Simulation summary

Within PBEsol, Ti2Ta2NbVC6 (space group Amm2) (-3% uniaxial strain along [001]) is found to have a density of states within about 0.4 eV of the Fermi level of 0.376 states/eV per atom, an energy relative to the unstrained cell of 19.91 meV/atom and a uniaxial stress, positive in tension of -21.65 GPa. Within PBEsol, MnO2 (manganese dioxide) (space group Pnnm, orthorhombic) (+2% [001] uniaxial strain) is found to have a lattice constant a of 4.287 Å, a lattice constant b of 4.407 Å, a lattice constant c of 2.889 Å, a density of 5.290 g/cm³, a mean distance to the nearest neighbour of 1.875 Å and a shortest distance from O to its first shell of neighbours of 1.875 Å. In experiments on unstrained MnO2 (pyrolusite, P42/mnm), the density is 5 g/cm³.